DFT results

According to PBEsol on HSE06 geometries, the H_i-Au_Si associate in Si (charge 0, spin 1, about Cs symmetry, nucleus: Si with 4 Si at 2.36 Å, 5.97 Å from the atom with the most spin, mean of 2 alike) (remark: the ground state is unsure; the isotropic part lacks core polarization) has an isotropic HFCC of ²⁹Si of -11.1 MHz and an A_dip(²⁹Si) (A∥ = A_iso + 2A_dip) of -2.25 MHz.